| Crystal | System | Functional | Remark | Surface stress along the cell's 3.10 Å edge (positive if tensile) [N/m] | Surface stress perpendicular to the cell's 3.10 Å edge (positive if tensile) [N/m] | Magnitude of the shear surface stress along the cell's 3.10 Å edge [N/m] |
|---|---|---|---|---|---|---|
| a free-standing (10-10) film of 6 cation layers cut from wurtzite (P63mc) AlN | bare | r²SCAN+rVV10 | not checked against measurements | -2.74 | -1.04 | 0.00 |